DFT results

Calculations on Ce$_{3}$UB$_{3}$C$_{5}$ [Pmm2, orthorhombic] with DFT (PBEsol) (remark: doubtful: the cell and its end members may not have kept one structure) yield an E$_{mix}$ (ref. U$_{4}$B$_{3}$C$_{5}$ and Ce$_{4}$B$_{3}$C$_{5}$, both Pmm2) of 20.45 meV atom⁻¹.